Computed values

| Crystal | Space group | Case | Functional | Result |
|---|---|---|---|---|
| KYF₄ | P4/mmm | - | r2SCAN | energy of formation -4.00 eV per atom |
| Zr₂TlC | R3̄m | spin-orbit: if heavy | Ziman's formula (on r2SCAN's electron-phonon coupling, with PBEsol's spin-orbit correction) | rise of the phonon-limited resistivity with temperature at 300 K in r2SCAN, with any correction for spin-orbit coupling 0.392 % per K |
| BaMgO₂ | P3₁21 | - | r2SCAN | density 4.74 g/cm³; energy above competing phases 55 meV/atom; cohesive energy 5.17 eV/atom |
| TlGaP₂ | I4̄2d | - | HSE06 | net moment 0.00 μB per atom |
| PbNb₂O₆ | Pbcn | - | r2SCAN, harmonic | lowest optical phonon at Γ (negative if imaginary) by r2SCAN 43 cm⁻¹; highest phonon at Γ without the LO shift by r2SCAN 860 cm⁻¹; lowest phonon among the waves that double the cell (negative if imaginary) by r2SCAN 25 cm⁻¹; most imaginary phonon (negative, or 0 if there is none) by r2SCAN 0 cm⁻¹; top of the phonon spectrum by r2SCAN 871 cm⁻¹; mean phonon frequency by r2SCAN 338 cm⁻¹ |
| Mg₂Ni₃O₅ | P2₁/m | - | r2SCAN+U | density 5.49 g/cm³; energy above competing phases 33 meV/atom |
| Ta2WMo3 | Amm2 | - | r2SCAN | net moment 0.00 μB per atom |
| ScTi₃Mo₂C₆ | R3̄m | - | r2SCAN | energy of formation -0.69 eV per atom |
| ZnGa₂GeO₆ | R3 | temperature: 300, bands: hse06, carriers: electrons, doping: 19 | derived from HSE06 and from r2SCAN's bands fitted to HSE06's (with spin-orbit coupling) | calculated band gap with spin-orbit coupling 4.12 eV |
| NiWSe₂Cl₂ | P3m1 | - | r2SCAN+rVV10 | calculated band gap 0.46 eV |
| FeNiPt | P3₁12 | - | r2SCAN | density 13.37 g/cm³; energy above competing phases 53 meV/atom; cohesive energy 5.22 eV/atom; states at Fermi level 0.65 per eV per atom |
| KTeO3 | I4 | - | r2SCAN | density 4.53 g/cm³; energy above competing phases 79 meV/atom; cohesive energy 3.68 eV/atom |
| BeSnP2 | I-42d | temperature: 300 | Boltzmann equation in PBEsol | mean lattice thermal conductivity at 300 K by the Boltzmann equation in PBEsol 31.13 W/(m K); lattice thermal conductivity in its worst direction at 300 K by the Boltzmann equation in PBEsol 29.21 W/(m K); ratio of the best direction's lattice thermal conductivity to the worst's at 300 K by the Boltzmann equation in PBEsol 1.10; mean width of the phonons, as a share of their frequency, at 300 K by the Boltzmann equation in PBEsol 0.34 %; share of the lattice thermal conductivity that is tunnelling between modes at 300 K by the Boltzmann equation in PBEsol 0.41 % |
| CaP | Fm-3m | - | r2SCAN | density 2.35 g/cm³; cohesive energy 3.57 eV/atom; states at Fermi level 1.047 per eV per atom |
| Pb₆SiO₈ | P31c | - | HSE06 | calculated band gap 3.54 eV |
| Na14Cu7Ti5Sn2O28 | P2/m | - | r2SCAN+U | volume 11.0 Å³ per atom |
| alpha-Li₂O | - | temperature: 300 | r2SCAN | lattice thermal conductivity in its best direction at 300 K by the Boltzmann equation in r2SCAN 22.39 W/(m K); mean lattice thermal conductivity with one isotope of each element at 300 K by the Boltzmann equation in r2SCAN 23.25 W/(m K); share of the heat-carrying phonons' scattering that is by four-phonon collisions at 300 K by the Boltzmann equation in r2SCAN 10.0 %; free path beyond which half of the heat is carried at 300 K by the Boltzmann equation in r2SCAN 11.4 nm; lattice thermal conductivity along a at 300 K by the Boltzmann equation in r2SCAN 22.39 W/(m K); lattice thermal conductivity along b at 300 K by the Boltzmann equation in r2SCAN 22.39 W/(m K) |
| Ca₃SbO (210) | Pm3̄m | - | r2SCAN | surface energy 0.35 J/m² |
| Sc₂B₂Se | R3̄m | - | r2SCAN | density 4.61 g/cm³; energy above competing phases 141 meV/atom; cohesive energy 5.74 eV/atom; states at Fermi level 0.34 per eV per atom |
| MgAl₂Se₄ | I4̄ | bands: hse06, direction: fastest, kelvin: 300, field: 100, length: 50 | ensemble Monte Carlo (on r2SCAN's valleys corrected by HSE06) | maximum drift velocity of electrons 1.28 10⁷ cm/s; field at which electrons reach 90% of their maximum velocity 89 kV/cm; fall of the electrons' velocity between the field of its maximum and twice that field 17 %; drift velocity of electrons at 100 kV/cm 1.22 10⁷ cm/s; mean energy of electrons at 100 kV/cm 0.106 eV; mean velocity of electrons over their first 50 nm at 100 kV/cm 1.21 10⁷ cm/s |
| Rb2GeH2 | P-1 | (011) surface | r2SCAN | surface energy 0.14 J/m² |
| BeAlAsPo | R3m | temperature: 300 | HSE06 | lattice thermal conductivity along c at 300 K by the Boltzmann equation in HSE06 36.86 W/(m K) |
| Ba₂H₃I | P3̄m1 | - | r2SCAN | energy of formation -1.06 eV per atom |
| SnBi₂Sb₂ | P3̄m1 | - | r2SCAN | volume 31.7 Å³ per atom |